First-principles data

formula, space group, system, method, remark, total magnetization of the cell [μ_B], highest spin magnetic moment among all atomic sites [μ_B]
rhombohedral ordered In0.5Ga0.5AlO3, "R3, No. 146", "Sn atom occupying an In lattice site, 1 in 4", LDA, doubtful, 0.479, 0.152
trigonal AlGaInP3, "P3m1, No. 156", "Hg atom occupying an In lattice site, 1 in 4", HSEsol, doubtful, 0.000, 0.000
ordered In0.5Ga0.5Se, -, "neutral vacant Ga site in a sheet, 48-atom cell", LDA, "doubtful: the moment doesn't fit the electron count, so bands are partly filled on this k-mesh", 0.549, 0.122
cubic KO3Ta, -, "neutral vacant Ta site, 40-atom cell", revPBE, "doubtful: the moment doesn't fit the electron count, so bands are partly filled on this k-mesh", 4.853, 0.484
InGa2P2As, P3m1, "S substituting for P (next to 4 Ga), 1 in 8", LDA, doubtful, 0.002, 0.000
HgBrI, P-4m2, "Cu substituting for Hg (next to 4 Br), 1 in 8", PBEsol+D3(BJ), "doubtful: the moment doesn't fit the electron count, so bands are partly filled on this k-mesh", 0.728, 0.277
willemite-II N4Si3, -, "Ga atom occupying a Si lattice site, 1 in 12", AM05, -, 1, 0.096
trigonal ordered Ga1.5Al0.5NP, "P3m1, No. 156", "C atom occupying a N lattice site (next to 3 Al and 1 Ga), 1 in 8", PBEsol, doubtful, 0.153, 0.022
monoclinic ordered NaMgSb0.75P0.25, "Cm, No. 8", "neutral vacant Na site (site 4 of 4), 48-atom cell", r²SCAN, doubtful, 0.494, 0.023
triclinic GeN4Si2, "P1, No. 1", "In atom occupying a Ge lattice site (site 2 of 4), 1 in 4", AM05, "doubtful: the moment doesn't fit the electron count, so bands are partly filled on this k-mesh", 0.596, 0.160
YNbO4, P2/c, "neutral Nb vacancy, 24-atom cell", PBEsol, doubtful, 5, 0.830
rhombohedral Al2CS, "R3m, No. 160", "neutral S antisite on the C site, 28-atom cell", PBEsol, -, 0.050, 0.001
wulfenite (MoO4Pb), "I41/a, No. 88", "Ta atom occupying a Mo lattice site, 1 in 4", PBE, "doubtful: the moment doesn't fit the electron count, so bands are partly filled on this k-mesh", 0.511, 0.049
tetragonal ordered Ba0.5Sr0.5TiO3, "P4mm, No. 99", "neutral vacant Ti site (site 1 of 2), 30-atom cell", PW91, -, 3.94, 0.544
AsIn, -, "neutral vacant In site, 32-atom cell", PBE+D3, "doubtful: the moment doesn't fit the electron count, so bands are partly filled on this k-mesh", 1.683, 0.209
orthorhombic CrO3, "Ama2, No. 40", "neutral vacant O site (site 1 of 3), 32-atom cell", LDA, -, 2, 1.145
monoclinic LaO8Ta2Y, "P2, No. 3", "Zr atom occupying a Ta lattice site (site 1 of 2), 1 in 4", PBEsol, -, 0.944, 0.106
8H-SZn, -, "neutral vacant Zn site (site 3 of 4), 48-atom cell", revPBE+D3(BJ), "doubtful: the moment doesn't fit the electron count, so bands are partly filled on this k-mesh", 0.874, 0.090
orthorhombic ordered AlP0.5As0.5, "Pmn21, No. 31", "neutral H in an interstitial position, 32-atom cell", HSE03, doubtful, 0.250, 0.010
trigonal Ga5InN6, "P3m1, No. 156", "neutral vacant N site (site 5 of 6), 36-atom cell", LDA, doubtful, 0.215, 0.035
Li3Bi, P63/mmc, "Se substituting for Bi, 1 in 6", revPBE+D3(BJ), "doubtful: the moment doesn't fit the electron count, so bands are partly filled on this k-mesh", 0.772, 0.096
orthorhombic tridymite (SiO2), C2221, "As substituting for O (site 2 of 3), 12.5% As", rSCAN, -, 1, 0.413
LiScCoH5, P4/nmm, "neutral H vacancy (3-fold site), 32-atom cell", revPBE, "doubtful: the moment doesn't fit the electron count, so bands are partly filled on this k-mesh", 0.777, 0.273
rhombohedral GaInO3, "R32, No. 155", "Zn atom occupying an In lattice site, 1 in 8", r²SCAN, -, 1, 0.102